First-principles data

1. Nb_3 cluster on W(110) with a 1/2 ML (2×1) O overlayer in threefold hollows, most stable structure found, including reactions with the surface: r2SCAN+rVV10 (remark: it reacts with the surface, and a lower structure may well be missing) r_min(Nb-Nb) within the cluster 3.02 Å, shortest distance to a surface O atom 1.89 Å, cluster charge by Bader (QTAIM) partitioning 4.41 e, total Hirshfeld spin moment of the cluster 0.0 μ_B, cluster adhesion energy referenced to the unrelaxed gas-phase cluster in its supported shape (positive means bound) 17.52 eV
2. a 2-atom Nb cluster on monolayer MoSe2, lowest heaped or upright form: r2SCAN+rVV10 r_min(Nb-Nb) within the cluster 2.05 Å, shortest distance to a surface Se atom 2.66 Å, cluster charge by Bader (QTAIM) partitioning 0.62 e, total Hirshfeld spin moment of the cluster 2.0 μ_B, cluster adhesion energy referenced to the unrelaxed gas-phase cluster in its supported shape (positive means bound) 1.59 eV
3. niobium cluster containing 3 atoms, supported on cobalt(0001), lowest-energy flat-lying configuration: RPBE r_min(Nb-Nb) within the cluster 2.79 Å, shortest distance to a surface Co atom 2.38 Å, cluster charge by Bader (QTAIM) partitioning 1.44 e, total Hirshfeld spin moment of the cluster 0.6 μ_B, cluster adhesion energy referenced to the unrelaxed gas-phase cluster in its supported shape (positive means bound) 9.91 eV
4. Nb_2 cluster on Si(100)-(2×1) with H on both dimer atoms, one apiece, most stable structure found, including reactions with the surface: r2SCAN+rVV10 (remark: an atom lies within the surface; the lowest form lies wholly beneath the top layer; it reacts with the surface, and a lower structure may well be missing) r_min(Nb-Nb) within the cluster 3.34 Å, shortest distance to a surface Si atom 2.41 Å, cluster charge by Bader (QTAIM) partitioning 1.59 e, total Hirshfeld spin moment of the cluster 1.1 μ_B, cluster adhesion energy referenced to the unrelaxed gas-phase cluster in its supported shape (positive means bound) 8.36 eV
5. Nb_6 cluster on the clean m-HfO2(-111) surface, lowest-energy flat-lying configuration: r2SCAN+rVV10 (remark: the flat form isn't level) r_min(Nb-Nb) within the cluster 2.20 Å, shortest distance to a surface O atom 2.12 Å, cluster charge by Bader (QTAIM) partitioning 1.39 e, total Hirshfeld spin moment of the cluster 0.2 μ_B, cluster adhesion energy referenced to the unrelaxed gas-phase cluster in its supported shape (positive means bound) 11.15 eV